{"formula": "Ru(EtCp)2 adsorbed on TiN(111), with a full layer of NH in the places of the next N", "case": "coverage 0.68 per nm², intact", "xc": "r2SCAN+rVV10", "remark": "not checked against measurements; an idealized termination", "energy of adsorption, negative when adsorption is favorable [eV]": -0.93}
{"formula": "AlMe3 adsorbed on bare 4H-SiC(11-20)", "case": "coverage 0.93 per nm², intact", "xc": "HSE06-D3//r2SCAN+rVV10", "remark": "the same calculation in r2SCAN+rVV10 missed its lab check; counts from the monomer, though the vapour can be largely dimers", "energy of adsorption, negative when adsorption is favorable [eV]": -3.58}
{"formula": "Ru(C6H6)(chd) adsorbed on Ru(0001) precovered with 3.8 NH per nm²", "case": "1.59 nm² cell, chd: 1,3-cyclohexadiene", "xc": "RPBE//rev-vdW-DF2", "remark": "the same calculation in rev-vdW-DF2 missed its lab check on clean surfaces", "Ead (negative = bound) [eV]": 0.91, "shift in adsorption energy vs. the clean surface (positive if weaker) [eV]": 0.71}
{"formula": "HfCp2Cl2 adsorbed on hydroxylated α-Al2O3(0001), with 15.3 bridging OH per nm²", "case": "coverage 0.73 per nm², intact", "xc": "r2SCAN+rVV10", "remark": "not checked against measurements", "energy of adsorption, negative when adsorption is favorable [eV]": -0.99}
{"formula": "ZnEt2 adsorbed on hydroxylated monoclinic HfO2(-111), with 2.3 terminal OH and 2.3 bridging OH per nm²", "case": "coverage 0.76 per nm², intact", "xc": "r2SCAN+rVV10", "remark": "not checked against measurements", "energy of adsorption, negative when adsorption is favorable [eV]": -1.60}
{"formula": "SiMe2(NMe2)2 adsorbed on bare cubic TaN(100), distorted", "case": "coverage 0.65 per nm², intact", "xc": "r2SCAN+rVV10", "remark": "this method missed its lab check; partly dissociated, with a bond stretched by over 18%; the thin slab distorts; the surface is metastable, as it has a lower form", "energy of adsorption, negative when adsorption is favorable [eV]": -2.51}
{"formula": "ZrCp(NMe2)3 adsorbed on Si(111), with one H on each top Si atom", "case": "coverage 0.87 per nm², intact", "xc": "HSE06-D3//r2SCAN+rVV10", "remark": "not checked against measurements", "energy of adsorption, negative when adsorption is favorable [eV]": -0.75}
{"formula": "MoO2Cl2/Ge(100) adsorption system, bare p(2×2) substrate with buckled dimers", "case": "coverage 0.78 per nm², intact", "xc": "RPBE-D3//r2SCAN+rVV10", "remark": "the same calculation in r2SCAN+rVV10 missed its lab check", "energy of adsorption, negative when adsorption is favorable [eV]": -1.02}
{"formula": "adsorbed F atom on O-precovered Mo(110), O precoverage 10.7 × 10¹⁴ cm⁻²", "case": "1.12 nm² cell", "xc": "rev-vdW-DF2", "remark": "this method missed its lab check on clean surfaces; the layer has a lower arrangement that the search missed", "Ead (negative = bound) [eV]": -5.01, "shift in adsorption energy vs. the clean surface (positive if weaker) [eV]": 0.17}
{"formula": "AlMe2Cl adsorbed on β-Si3N4(0001) with 6.0 OH and 6.0 NH per nm²", "case": "coverage 0.67 per nm², intact", "xc": "ωB97M-V//r2SCAN+rVV10", "remark": "not checked against measurements; counts from the monomer, though the vapour can be largely dimers; the surface is metastable, as it has a lower form; a bond of the surface opens", "energy of adsorption, negative when adsorption is favorable [eV]": -1.57}
{"formula": "atomic O adsorbed on α-cristobalite SiO2(101) with 2.4 OSiMe3 and 2.4 OH per nm²", "case": "coverage 0.61 per nm²", "xc": "RPA@PBEsol//r2SCAN+rVV10", "remark": "not checked against measurements; distant slab atoms move, so it may depend on the cell's size; one of several forms of this termination; at best metastable, as a reacted form is lower in r2SCAN+rVV10; a bond of the surface opens", "energy of adsorption, negative when adsorption is favorable [eV]": -1.14}
{"formula": "SiHCl3 adsorbate on the Co/Si-terminated CoSi(100) facet", "xc": "r2SCAN+rVV10//rev-vdW-DF2", "remark": "the same calculation in rev-vdW-DF2 missed its lab check; a pose with a barely broken bond is lower; some starts fell apart, so it may be short-lived; the slab's lower magnetic state isn't used", "Ead (negative = bound) [eV]": -1.27, "formation energy relative to HCl(g), SiH4(g) and H2(g) [eV]": -3.80}